DFT results

trigonal CHf2N4 in No. 164, element: N, hole: whole; r2SCAN, with a whole hole; first-inflection energy of the nitrogen K absorption edge with a full 1s core hole: 399.5 eV; N K-edge first-peak energy with a full core hole: 399.9 eV; cross-section σ at the first nitrogen K-edge NEXAFS peak with a full 1s hole: 2.112 Mb; position of the nitrogen K-edge absorption maximum in the full core-hole (FCH) approximation: 399.9 eV